Computed values

1. gas-phase dissociative electron attachment e⁻ + (SiMe2OMe)2O → CH3OSi(CH3)OSi(CH3)2OCH3 + CH3⁻, parent molecule: 1,3-dimethoxytetramethyldisiloxane: r2SCAN-D4//ωB97X-D3(BJ) (remark: not checked against measurements) thermochemical threshold energy at 0 K 3.86 eV
2. reaction CClBr3(g) + e⁻ → CBr3⁻(g) + Cl(g): ωB97M-V//ωB97X-D3(BJ) (remark: not checked against measurements) thermochemical threshold energy at 0 K 0.66 eV
3. the gas-phase dissociative ionization e⁻ + LuI → Lu + I⁺ + 2 e⁻: PBE0-D3(BJ)//ωB97X-D3(BJ) (remark: not checked against measurements; includes a large, rough spin-orbit shift; an atom's spin-orbit lowering may be too small) thermochemical threshold energy at 0 K 14.31 eV
4. gas-phase dissociative electron attachment e⁻ + GeMe3I → GeMe3⁻ + I: PBE0-D3(BJ)//ωB97X-D3(BJ) (remark: not checked against measurements) thermochemical threshold energy at 0 K 2.10 eV
5. dissociative attachment process e + SiF(OSiH3) → F⁻ + Si(OSiH3) in the gas phase: ωB97M-V//ωB97X-D3(BJ) (remark: not checked against measurements) thermochemical threshold energy at 0 K 3.28 eV
6. gas-phase dissociative electron attachment e⁻ + SnH(OMe)3 → Sn(OMe)3⁻ + H: B2GP-PLYP-D3(BJ)//ωB97X-D3(BJ) (remark: not checked against measurements) thermochemical threshold energy at 0 K -0.18 eV
7. gas-phase ion-pair formation e⁻ + Ru(allyl)I(CO)2 → Ru(allyl)I(CO)⁻ + CO⁺ + e⁻: PBE0-D3(BJ)//ωB97X-D3(BJ) (remark: not checked against measurements) thermochemical threshold energy at 0 K 13.49 eV
8. the gas-phase dissociative electron attachment e⁻ + TaO2(OH) → TaO(OH) + O⁻: B2GP-PLYP-D3(BJ)//ωB97X-D3(BJ) (remark: not checked against measurements) thermochemical threshold energy at 0 K 5.43 eV
9. the gas-phase dissociative electron attachment e⁻ + InFCl → InCl + F⁻: B2GP-PLYP-D3(BJ)//ωB97X-D3(BJ) (remark: not checked against measurements) thermochemical threshold energy at 0 K -0.76 eV
10. electron-induced loss of a singly charged chlorine cation from gas-phase AlCl2(OH) leaving neutral AlCl(OH) and 2 free electrons: r2SCAN-D4//ωB97X-D3(BJ) (remark: not checked against measurements) thermochemical threshold energy at 0 K 17.96 eV
11. the gas-phase dissociative ionization e⁻ + SbH2(OMe) → SbH2 + OCH3⁺ (rearranged) + 2 e⁻: B2GP-PLYP-D3(BJ)//ωB97X-D3(BJ) (remark: not checked against measurements) thermochemical threshold energy at 0 K 9.91 eV
12. dissociative electron capture by gaseous V(SH)3 to form the V(SH)2⁻ anion and neutral SH: ωB97M-V//ωB97X-D3(BJ) (remark: not checked against measurements) thermochemical threshold energy at 0 K 1.13 eV
13. H⁻ formation from gaseous CoH2Cl by electron-induced ion-pair dissociation, leaving a rearranged CoHCl⁺ fragment: PBE0-D3(BJ)//ωB97X-D3(BJ) (remark: not checked against measurements; a ground state's spin is unsure; a species has a lower, rearranged form) thermochemical threshold energy at 0 K 8.47 eV
14. the gas-phase ion-pair formation e⁻ + Pd(O2CH)2 → Pd(O2CH)⁺ + O2CH⁻ + e⁻: r2SCAN-D4//ωB97X-D3(BJ) (remark: not checked against measurements) thermochemical threshold energy at 0 K 9.15 eV
15. electron-induced loss of a singly charged fluorine cation from gas-phase YF3 leaving neutral YF2 and 2 free electrons: B2GP-PLYP-D3(BJ)//ωB97X-D3(BJ) (remark: not checked against measurements) thermochemical threshold energy at 0 K 24.00 eV
16. gas-phase ion-pair formation e⁻ + ZnH(NMe2) → Zn(NMe2)⁺ + H⁻ + e⁻: B2GP-PLYP-D3(BJ)//ωB97X-D3(BJ) (remark: not checked against measurements) thermochemical threshold energy at 0 K 10.14 eV
17. gas-phase dissociative electron attachment e⁻ + SiH2(NHtBu) → SiH(NHtBu) + H⁻: ωB97M-V//ωB97X-D3(BJ) (remark: not checked against measurements) thermochemical threshold energy at 0 K 1.26 eV
18. the gas-phase dissociative ionization e⁻ + SnO2 → SnO + O⁺ + 2 e⁻: PBE0-D3(BJ)//ωB97X-D3(BJ) (remark: not checked against measurements) thermochemical threshold energy at 0 K 16.18 eV
19. gas-phase dissociative electron attachment e⁻ + n-C6H14 → CH3CHCH2CH2CH2CH3⁻ + H, parent molecule: hexane: B2GP-PLYP-D3(BJ)//ωB97X-D3(BJ) (remark: not checked against measurements) thermochemical threshold energy at 0 K 4.28 eV
20. gas-phase dissociative ionization e⁻ + RhCp(CNMe) → RhCp⁺ + CNMe + 2 e⁻, CNMe: methyl isocyanide: PBE0-D3(BJ)//ωB97X-D3(BJ) (remark: not checked against measurements; a ground state's spin is unsure) thermochemical threshold energy at 0 K 8.53 eV
21. gas-phase dissociative electron attachment e⁻ + GeMe(OMe)3 → GeMe(OMe)2 + OCH3⁻: r2SCAN-D4//ωB97X-D3(BJ) (remark: not checked against measurements) thermochemical threshold energy at 0 K 2.26 eV
22. dissociative ionization of gas-phase HfHF3 by electron impact to give HfHF2⁺ + F + 2e⁻: r2SCAN-D4//ωB97X-D3(BJ) (remark: not checked against measurements) thermochemical threshold energy at 0 K 14.83 eV
23. the gas-phase dissociative electron attachment e⁻ + SiF3(OH) → SiF2(OH) + F⁻: ωB97M-V//ωB97X-D3(BJ) (remark: not checked against measurements) thermochemical threshold energy at 0 K 3.71 eV
24. gas-phase dissociative ionization e⁻ + 1-C4H8 → allyl + CH3⁺ + 2 e⁻, parent molecule: 1-butene, allyl: allyl radical: B2GP-PLYP-D3(BJ)//ωB97X-D3(BJ) (remark: this method's mean absolute error is over its lab check's limit) thermochemical threshold energy at 0 K 12.86 eV